DFT results

Within HSE06+D3(BJ), TiF2 (Fm-3m) is found to have a largest spin moment on one atom of 1.471 μB.
Within HSE06 hybrid DFT, LuNiSb (F-43m) (with the lattice vectors of ScNiSb) is found to have a largest spin moment on one atom of 0.000 μB.
Within DFT (PBEsol), TiCl2 (Fm-3m) is found to have a largest spin moment on one atom of 1.606 μB.
CoTi3 (P4/mmm) was studied in vdW-DF-C09 (remark: doubtful: the smearing may have much effect on the result), where its largest spin moment on one atom equals 0.001 μB.
HfVN2 (R3m) was studied in HSE06 hybrid DFT (remark: doubtful: differences from other cells or methods may come from unequal k-meshes, smearings or other settings), where its largest spin moment on one atom equals 1.311 μB.
cubic perovskite KVF3 was studied in r2SCAN meta-GGA (remark: not the ground state), where its largest spin moment on one atom equals 2.694 μB.
VSe (P63/mmc) was studied in HSE03 (remark: not the ground state), where its largest spin moment on one atom equals 2.459 μB.
ScNiBi (F-43m) (with the lattice vectors of YNiBi) was studied in WC, where its largest spin moment on one atom equals 0.000 μB.
NbFe2Al (Fm-3m) (with the lattice vectors of NbRu2Al) was studied in DFT (PBEsol), where its largest spin moment on one atom equals 0.000 μB.
TiBr2 (Fm-3m) was studied in DFT (PBE), where its largest spin moment on one atom equals 1.440 μB.
Within DFT (PBEsol), V3Co (Pm-3n) (on the lattice of V3Ir) is found to have a largest spin moment on one atom of 0.000 μB.
TiNiGe (F-43m) (with the lattice vectors of TiNiSn) was studied in DFT (PBE), where its largest spin moment on one atom equals 0.000 μB.
Within LDA (VWN), ScNiSb (F-43m) (with the lattice vectors of ScPdSb) is found to have a largest spin moment on one atom of 0.000 μB.